{"formula": "a Si dangling bond (backed by two C and one N) near the interface of nitrided SiO2 on 4H-SiC(11-20)", "case": "0.6 Å into the 4H-SiC from interface 1, total charge +1, reaction: Si-H + H on an anion → bare Si + H2", "xc": "r²SCAN", "remark": "one path at one site in one model; the same calculation in HSE06 missed its lab check", "energy of the initial state relative to the neutral dangling bond alone, H2 in the gas and a hole at the valence edge of 4H-SiC [eV]": -2.76, "energy of the transition state relative to the neutral dangling bond alone, H2 in the gas and a hole at the valence edge of 4H-SiC [eV]": -0.76, "energy of the final state relative to the neutral dangling bond alone, H2 in the gas and a hole at the valence edge of 4H-SiC [eV]": -1.10}